Calculated properties

Compound & Symmetry & System & Functional & Remark & Result \\
\hline
the gas-phase dissociation Sc(OH)(OEt)2⁻ → Sc(OH)(OEt) + OEt⁻ & - & - & ωB97M-V//ωB97X-D3(BJ) & not checked against measurements & dissociation energy at 0 K 3.46 eV \\
single Al adatom on Si(100)-(2×1), with one OH and one H on each dimer, and every OH on the same side of the row & - & - & transition-state theory on r2SCAN+rVV10 & this method missed its lab check on barriers; the adatom is only metastable, as it can react with the surface; a lower route may have been missed; may depend on the cell and k-mesh & rate per path of hopping in the easiest direction (25 °C) 260 s⁻¹; rate per path of hopping in the easiest direction (100 °C) 33000 s⁻¹; rate per path of hopping in the easiest direction (250 °C) 8.4e+06 s⁻¹; rate per path of hopping in the easiest direction (400 °C) 1.8e+08 s⁻¹ \\
HCl on Si-terminated NiSi$_2$(111) with 15.6 Ni atoms per nm² preadsorbed & - & cell cross-section 1.15 nm^2 & rev-vdW-DF2 & this method missed its lab check on clean surfaces & adsorption energy (negative if bound) -0.40 eV \\
a-SiO$_2$ surface with OH coverage of 4.1 nm⁻² & - & etch step (*O)2SiF2 + Cl2(g) → (*O)SiClF2 + *OCl (Cl2 breaking the Si-O back bond; once the site has reacted with 1 HF), fourfold-coordinated Si, initially 1.57/1.58 Å from its F neighbors and 1.60/1.61 Å from its O neighbors, 1.60 Å bond dissociates, 1.45 nm² simulation cell & rev-vdW-DF2//r2SCAN+rVV10 & not checked against measurements; one patch of a glass that a learned potential made; one site of one small amorphous model; the surface is metastable, as it has a lower form & adsorption energy before reaction (negative if bound) -0.46 eV; reaction energy (from the separated reactants to the product) 1.10 eV; reaction energy (from the separated reactants to the product, at the best site found) 0.93 eV \\
O-deficient site (V_O) with added H close to the a-HfO$_2$/a-InGaZnO$_4$ interface & - & at a depth of 1.1 Å in amorphous HfO$_2$ from interface 1 & r2SCAN & one site in one model; the defect moves or rebonds away from this site; a lower state of another sort isn't counted; a lower structure may be missing; the passivant doesn't stay bonded at the defect; its depth differs with its charge; not checked against measurements & binding energy (positive if bound) relative to a free H atom (charge +2 before and after) 0.08 eV \\
cyclo[CH$_2$CH$_2$CHCHCH] on Al/Cu-terminated (101)-oriented theta-CuAl$_2$ & - & - & r2SCAN+rVV10//rev-vdW-DF2 & the same calculation in rev-vdW-DF2 missed its lab check & formation energy (against CH4(g) and H2(g)) 5.20 eV \\
As dangling bond (backed by two Ga) with Se in place of the As near the interface of Al2O3 on As-terminated GaAs(001) & - & 0.7 Å deep in GaAs, interface 1, top As-terminated GaAs(001)/Al$_2$O$_3$ interface & HSE06 & one site in one model & net spin moment (charge state +1) 1 μB; length of the Se atom's shortest bond, to Ga (charge state +1) 2.419 Å; intrinsic atomic orbital (IAO) charge of the Se atom (charge state +1) -0.30 e; largest Hirshfeld spin of one atom, on As (charge state +1) 0.65 μB \\
hydroxylated ($\bar{1}$11) surface of monoclinic HfO$_2$ with 2.3 terminal OH/nm² and 2.3 bridging OH/nm² & - & band of the Mo-O stretch of O bonded to Hf and Mo (one mode per cell) at the reacting site after the step O-MoF5* + H2O → O-MoF4(OH)* + HF (earlier: MoF6 binds at O-H and loses F as HF), supercell cross-section 1.3 nm² & rev-vdW-DF2 & such values missed their lab check in r2SCAN+rVV10; other bonds also changed, which the equation doesn't show; the product may have lower forms & harmonic wavenumber 885 cm-1 \\
amorphous In-Zn oxide (In:Zn = 5:1) & - & O atom (bonded to 4 In; 3.34 Å from the defect) at interstitial H (charge -1; as H on metal; nearest metals In at 1.8 Å, In at 2.2 Å, In at 2.8 Å, In at 3.0 Å and In at 3.3 Å) & r2SCAN & such values missed their lab check; a learned potential made the glass; the structure isn't a minimum in HSE06; usually not the lowest form at this charge & quadrupole coupling C_Q of ¹⁷O 3.49 MHz; field-gradient asymmetry η 0.61 \\
amorphous phase of In-Ga-Zn-O with 1:4:1 cation stoichiometry & - & O atom (bonded to 2 Ga and 1 Zn; 3.18 Å from the defect) at an O vacancy (charge +2; the missing O was bonded to 2 Ga and 1 Zn; nearest metals Ga at 2.0 Å, Ga at 2.3 Å, Ga at 2.6 Å, Zn at 2.7 Å and In at 3.4 Å) & LAK on r2SCAN geometries & such values missed their lab check; a learned potential made the glass; includes a lasting rearrangement of the glass & quadrupole coupling C_Q of ¹⁷O 5.88 MHz \\
LaAlO$_3$ with an amorphous structure & - & reaction La-O + H2 → La-H + H-O of one molecule with one La-O bond, one typical site: 2.64 Å bond, attacked La with 7 O neighbors, leaving O with 2 Al and 1 La neighbors, angles to the bond 92° and 113° & rev-vdW-DF2 on r2SCAN+rVV10 geometries & barely checked against measurements; a learned potential made the glass; other bonds change too; probably about 0.2 eV too low, to judge by coupled cluster on molecules; the search is unsure in glasses with a metal; the attacked bond doesn't fully break & transition-state energy (relative to the free gas and the empty glass) 1.87 eV; activation barrier (from the molecule's lowest state beside the bond) 1.69 eV \\
amorphous Ga-Zn oxide (Ga:Zn = 1:1) & - & 11 non-hydroxyl O atoms (those within 4 Å of the defect) at interstitial H (charge -1; as a hydroxyl; nearest metals Zn at 2.2 Å, Zn at 2.3 Å, Ga at 2.4 Å, Ga at 2.5 Å and Zn at 2.6 Å) & r2SCAN & not checked against measurements; a learned potential made the glass; metals trap two of the electrons; includes a lasting rearrangement of the glass; without the cell's charged background, about 0.2 eV higher per unit of positive charge & mean initial-state O 1s binding-energy shift (relative to the same atoms without the defect) 0.08 eV \\
Al(EtCp)Cl2 adsorbed on Al/Ru-terminated RuAl(110) & - & - & optB88-vdW//rev-vdW-DF2 & the same calculation in rev-vdW-DF2 missed its lab check on binding energies; an adsorbate's ring lies on the surface, and has nearly left its metal & harmonic free energy of adsorption at 10 Pa (200 °C) -1.86 eV; harmonic free energy of adsorption at 10 Pa (300 °C) -1.54 eV; harmonic free energy of adsorption at 10 Pa (400 °C) -1.23 eV \\
cubic gallium(III) arsenide & - & Si$_{\mathrm{As}}$-Si$_{\mathrm{As}}$, charge -1, spin 1/2, about C2v symmetry, nucleus: Si with 4 Ga at 2.38 to 2.44 Å, part of the defect and with the most spin, mean of 2 alike & HSE06 & probably depends on the cell's size; the isotropic part lacks core polarization & principal ²⁹Si hyperfine value (smallest in size) 11.3 MHz; principal ²⁹Si hyperfine value (middle in size) 12.6 MHz; principal ²⁹Si hyperfine value (largest in size) -50.1 MHz \\
molybdenum phosphide & P$\bar{6}$m2 & F at a vacancy trap on the Mo sublattice & RPBE on rescaled r2SCAN geometries & not checked against measurements & log10 of the vacancies per host atom needed to trap half of the F (100 °C) -29.3; log10 of the vacancies per host atom needed to trap half of the F (400 °C) -16.7; log10 of the vacancies per host atom needed to trap half of the F (800 °C) -10.9 \\
clean NiO(100) slab & - & etch step NF3(g) → F (on 1 Ni) + NF2 (on 1 Ni) (NF3 breaking its N-F bond), 1.38 nm^2 surface supercell & r2SCAN+rVV10 & not checked against measurements; no Hubbard U & adsorption energy before reaction (negative if bound) -0.54 eV; reaction energy (from the separated reactants to the product) -1.28 eV \\
(Gd, F)-codoped Pbcn HfO$_2$ with 6.25% of the cations replaced by Gd and 3.12% of the anions by F & - & zero stress, one Hf$_{30}$Gd$_2$O$_{62}$F$_2$ special quasirandom structure (SQS) & PBEsol & not checked against measurements & shortest edge of the pseudocubic cell 4.948 Å; middle edge of the pseudocubic cell 5.214 Å; longest edge of the pseudocubic cell 5.703 Å \\
vacuum-separated ZrO$_2$ (010) slab containing 6 cation planes and constructed from the nonpolar orthorhombic structure (space group Pbcn) & - & planes indexed using lattice constants 5.0, 5.6, 5.2 Å, after adsorption of 2 H$_2$O on each face of the 26 Å² cell & r2SCAN+rVV10 & not checked against measurements; the Pbcn crystal isn't quite a minimum; it may have no barrier to the lower form; only metastable & change from the bulk in the spacing between cation layers 1 and 2 (counted from the surface, mean of both faces) 1.8 %; change from the bulk in the spacing between cation layers 2 and 3 (counted from the surface, mean of both faces) 1.0 %; change from the bulk in the spacing between cation layers 3 and 4 (counted from the surface, mean of both faces) 0.9 % \\
sapphire (aluminum oxide) & - & point defect Ni$_{\mathrm{i}}$, direction-averaged, at a neutral defect density of 1e20 cm^-3 & PBEsol (partly with r2SCAN force constants) + T-matrix and Boltzmann transport & the same calculation in r2SCAN missed its lab check & lattice thermal conductivity at 300 K (free paths limited by boundaries to 20 nm) 10.2 W/(m K); lattice thermal conductivity at 300 K (free paths limited by boundaries to 100 nm) 15.1 W/(m K); lattice thermal conductivity at 300 K (free paths limited by boundaries to 1000 nm) 20.4 W/(m K) \\
amorphous oxide of In and Zn in the atomic ratio 2:1 & - & O atom (bonded to 3 In and 1 Zn; 2.99 Å from the defect) at an O vacancy holding one H (charge -1; as H on metal; the missing O was bonded to 3 In; nearest metals In at 1.8 Å, In at 2.0 Å, In at 3.0 Å, In at 3.5 Å and Zn at 3.5 Å) & r2SCAN & such values missed their lab check; a learned potential made the glass; it may ionize in a larger cell; metals trap two of the electrons, and in HSE06 such forms are almost never as stable as charge +1; includes a lasting rearrangement of the glass & quadrupole coupling C_Q of ¹⁷O 2.45 MHz; field-gradient asymmetry η 0.52 \\
clean nickel (111) surface & - & ordered monolayer of the amine C8H19N (R-NH2 → RNH2*, R = octyl), 4.81 molecules/nm², 1 per cell & r2SCAN+rVV10 on rev-vdW-DF2 geometries & this kind of calculation missed its lab check; such changes were mostly too negative & change in work function on coating -3.02 eV \\
Rh-on-Rh(211) thermal ALD (Rh(hfac)(CO)$_2$ → O$_2$ → H$_2$) & - & doses: 10 Pa for 2 s then 100 Pa for 10 s then 100 Pa for 10 s, with 5 s purges, hfac: hexafluoroacetylacetonate & a mean-field microkinetic model on rev-vdW-DF2 (worse than guessing on published processes) & this model missed its lab check; every site acts as a step edge in the model; the precursor already loosens a ligand as it lands; the model has no sink for the precursor's carbon, so any that stays limits growth; saturation is unsure, as dense layers rebuild the surface; self-limited growth & net Rh growth per cycle (200 °C) 4.0 atoms/nm²; net Rh growth per cycle (300 °C) 4.0 atoms/nm²; net Rh growth per cycle (400 °C) 4.5 atoms/nm² \\
amorphous phase of In-Ga-Zn-O with 3:1:1 cation stoichiometry & - & O atom (bonded to 2 In and 2 Zn; 2.98 Å from the defect) at interstitial H (charge -1; as H on metal; nearest metals Zn at 1.6 Å, In at 2.3 Å, In at 2.6 Å, Zn at 3.7 Å and Ga at 3.7 Å) & HSE06 on r2SCAN geometries & such values missed their lab check; a learned potential made the glass; usually not the lowest form at this charge; includes a lasting rearrangement of the glass & quadrupole coupling C_Q of ¹⁷O 2.72 MHz \\
amorphous phase of In-Ga-Zn-O with 2:1:1 cation stoichiometry & - & O atom (bonded to 2 In, 1 Ga and 1 Zn; 3.18 Å from the defect) at an O vacancy holding one H (charge -1; as H on metal; the missing O was bonded to 1 Ga and 2 Zn; nearest metals Zn at 1.6 Å, Ga at 1.6 Å, Zn at 2.6 Å, Zn at 2.7 Å and Zn at 3.4 Å) & r2SCAN & such values missed their lab check; a learned potential made the glass; it may ionize in a larger cell; metals trap two of the electrons, and in HSE06 such forms are almost never as stable as charge +1 & quadrupole coupling C_Q of ¹⁷O 2.63 MHz; field-gradient asymmetry η 0.42 \\